formula & system & functional & remark & result \\
\hline
perovskite SrTiO$_3$:Sc,Nb (1 Sc_Ti + 1 Nb_Ti per 4 f.u.) & minimum-energy configuration among those sampled, fully optimized, P1 symmetry, a ≤ b ≤ c in pseudocubic notation, monodomain, clamped-cell response at 0 K & LDA & the same calculation in r2SCAN+rVV10 missed its lab check; functionals disagree on how polar it is; the cell is polar, so this may be a frozen ferroelectric's response; omits the quantum motion that keeps real SrTiO3 non-polar & ε$_r$ along c between E = −1 and +1 MV/cm 98.7; change in c-axis polarization on applying 1 MV/cm along c with the stiffer polarity 8.08 μC cm⁻²; W$_{st}$ at 1 MV/cm (along c, stiffer sense) 3.76 J/cm³; change in c-axis polarization on applying 1 MV/cm along c with the softer polarity 9.23 μC cm⁻²; W$_{st}$ at 1 MV/cm (field along the softer of ±c) 3.64 J/cm³ \\
Ba-substituted rocksalt MgO (1 Ba_Mg per 16-f.u. cell) & stress-free, space group Im-3m, pseudocubic axes a ≤ b ≤ c, single domain at 0 K and fixed strain & PBEsol & not checked against measurements; r2SCAN+rVV10 misses the rise in permittivity seen in real (Be,Mg)O films & ε$_r$ along c between E = −1 and +1 MV/cm 20.9; c-axis induced polarization at E = 1 MV/cm 1.76 μC cm⁻²; charged energy density for a c-axis field of 1 MV/cm 0.88 J/cm³ \\
perovskite BaTiO$_3$:N,F (1 N_O + 1 F_O per 8 f.u.) & minimum-energy arrangement among those tried, cell and ions relaxed to zero stress, Cm, pseudocubic directions a ≤ b ≤ c, single-domain state, fixed cell, 0 K & r²SCAN+rVV10 with PBEsol's Born charges and ε∞ & this method missed its lab check; seems to include a switch that may be irreversible; the cell is polar, so this may be a frozen ferroelectric's response & large-signal ε$_r$ (E ∥ b, ±1 MV/cm) 219; induced dipole moment per unit volume along b at 1 MV/cm (dielectrically stiffer sense) 6.79 μC cm⁻²; energy stored per unit volume in a 1 MV/cm field along the stiffer of the ±b directions 2.95 J/cm³; P(1 MV/cm) − P(0) along the softer sense of b 31.87 μC cm⁻²; stored energy density ∫E dP from 0 to 1 MV/cm along b, on the softer side of the P–E curve 4.21 J/cm³ \\
4-formula-unit SrTiO$_3$ perovskite supercell with 1 Mg substituted for Sr & stress-free, space group Pm, pseudocubic axes a ≤ b ≤ c, single domain at 0 K and fixed strain & LDA & the same calculation in r2SCAN+rVV10 missed its lab check; the cell is polar, so this may be a frozen ferroelectric's response; omits the quantum motion that keeps real SrTiO3 non-polar & large-signal ε$_r$ (E ∥ b, ±1 MV/cm) 87.4; P$_{ind}$ along b at 1 MV/cm 7.65 μC cm⁻²; energy storage density at 1 MV/cm along b 3.66 J/cm³ \\
perovskite BaTiO$_3$:Al,Ta (1 Al_Ti + 1 Ta_Ti per 8 f.u.) & minimum-energy arrangement among those tried, cell and ions relaxed to zero stress, Cm, pseudocubic directions a ≤ b ≤ c, single-domain state, fixed cell, 0 K & LDA & the same calculation in r2SCAN+rVV10 missed its lab check; seems to include a switch that may be irreversible; the cell is polar, so this may be a frozen ferroelectric's response & ε$_r$ along c between E = −1 and +1 MV/cm 160; change in c-axis polarization on applying 1 MV/cm along c with the stiffer polarity 5.74 μC cm⁻²; W$_{st}$ at 1 MV/cm (along c, stiffer sense) 2.63 J/cm³; change in c-axis polarization on applying 1 MV/cm along c with the softer polarity 22.39 μC cm⁻²; W$_{st}$ at 1 MV/cm (field along the softer of ±c) 3.07 J/cm³ \\
rutile TiO$_2$ with 1 Ti replaced by Ge in a supercell of 8 formula units & (110) film at +2% biaxial strain, space group Cm, the ideal rutile cell's axes a ≤ b, single domain at 0 K and fixed strain & LDA & the same calculation in r2SCAN+rVV10 missed its lab check; functionals disagree on whether it's polar; for one orientation of the dopants; the soft mode is very sensitive to the pseudopotentials; the cell is polar, so this may be a frozen ferroelectric's response; undoped rutile TiO2 comes out much too soft & relative permittivity normal to the film between −1 and +1 MV/cm 123; P$_{ind}$ normal to the film (E = 1 MV/cm) 10.80 μC cm⁻²; out-of-plane energy storage density at 1 MV/cm 4.91 J/cm³ \\
Be-doped anatase TiO$_2$ with 1 Be on the Ti sublattice and 2 H at interstitial sites per 8 f.u. & lowest in energy of the arrangements tried, relaxed to σ$_{ij}$ = 0, P1 space group, ideal anatase frame with a ≤ b, one domain, fixed-strain response at 0 K & LDA & the same calculation in r2SCAN+rVV10 missed its lab check & large-signal ε$_r$ (E ∥ b, ±1 MV/cm) 41.9; induced dipole moment per unit volume along b at 1 MV/cm (dielectrically stiffer sense) 3.61 μC cm⁻²; energy stored per unit volume in a 1 MV/cm field along the stiffer of the ±b directions 1.79 J/cm³; P(1 MV/cm) − P(0) along the softer sense of b 3.63 μC cm⁻²; stored energy density ∫E dP from 0 to 1 MV/cm along b, on the softer side of the P–E curve 1.81 J/cm³ \\
rutile TiO2 with 2 Bi for Ti and 1 O vacancy in 8 formula units & lowest arrangement found, stress-free, space group Cm, the ideal rutile cell's axes a ≤ b, single domain at 0 K and fixed strain & r²SCAN+rVV10 with PBEsol's Born charges and ε∞ & this method missed its lab check; the cell is polar, so this may be a frozen ferroelectric's response; undoped rutile TiO2 comes out much too soft & ε$_r$ along c between E = −1 and +1 MV/cm 39.8; change in c-axis polarization on applying 1 MV/cm along c with the stiffer polarity 3.43 μC cm⁻²; W$_{st}$ at 1 MV/cm (along c, stiffer sense) 1.71 J/cm³; change in c-axis polarization on applying 1 MV/cm along c with the softer polarity 3.45 μC cm⁻²; W$_{st}$ at 1 MV/cm (field along the softer of ±c) 1.72 J/cm³ \\